{"compound": "cubic AlSb (aluminum antimonide)", "space_group": "#216", "system": "(110) surface, 19.7 Å thick slab, relaxed (1×1) surface cell, cleaved between planes 2.18 Å apart, both surfaces terminated by Al and Sb", "method": "r2SCAN", "remark": "may be a surface state", "ionisation potential (vacuum level minus highest occupied level) [eV]": 5.08}
{"compound": "tetragonal SiO2 (silica)", "space_group": "#92", "system": "(001) surface, α-cristobalite structure, 20.7 Å slab, relaxed in the 1×1 cell, cut between atomic planes 0.79 Å apart, with O outermost on both sides", "method": "r2SCAN", "remark": "may depend on the slab's thickness; the slab may have begun to change phase, so it may depend on the thickness; may be a surface state", "ionisation potential (vacuum level minus highest occupied level) [eV]": 8.33}